Computed values

orthorhombic Tl$_{2}$HgF$_{4}$ (space group Cmmm) by r2SCAN → volume 23.1 Å³/atom
tetragonal ScZrRuAl (space group P4mm) by r2SCAN → states at the Fermi level 0.26 per eV per atom
orthorhombic OsBr$_{2}$Cl$_{2}$ (space group Cmmm) by r²SCAN+rVV10 → hole mass (along c) 0.52 m_e, hole mass (along a) 5.3 m_e, hole mass (along b) 13 m_e
tetragonal Ca$_{2}$Pd$_{5}$InGe$_{2}$ (space group P4/mbm) by r2SCAN → electrons per atom (filled shells, Ge 4s) 1.5, band centre from the Fermi level (filled shells, Ge 4s) -9.34 eV, electrons per atom (filled shells, Ge 4p) 3.1, band centre from the Fermi level (filled shells, Ge 4p) -3.71 eV